Simulation summary

According to r²SCAN, Cu3Au2 (Immm) has an interband imaginary permittivity ε″ at 0.5 eV of 63, an interband imaginary permittivity ε″ at 0.75 eV of 42, an interband imaginary permittivity ε″ at 1 eV of 15, an interband imaginary permittivity ε″ at 1.25 eV of 7.8, an interband imaginary permittivity ε″ at 1.5 eV of 4.6 and an interband imaginary permittivity ε″ at 2 eV of 8.8.
At the r²SCAN level, InCr$_5$Se$_8$ (C2/m, No. 12) shows a C11 of 89.3 GPa, a C12 of 29.6 GPa, a C13 of 34.1 GPa, a C22 of 121 GPa, a C23 of 32.9 GPa and a C33 of 83.1 GPa.
According to r2SCAN+rVV10, CsCrP$_2$Se$_5$S$_2$ (C2, No. 5) has a P–S nearest-neighbor distance of 2.02 angstrom, a P–Se nearest-neighbor distance of 2.19 angstrom, a Cr–S nearest-neighbor distance of 2.44 angstrom and a Cs–Se nearest-neighbor distance of 3.59 angstrom.
According to r²SCAN, Y$_2$TiRh$_4$P$_3$ (P$\bar{4}$m2, No. 115) has a n(P 3p) per atom summed over filled states of 3.6 and a DOS-weighted average of E − E$_F$ over occupied P 3p states of -4.74 eV.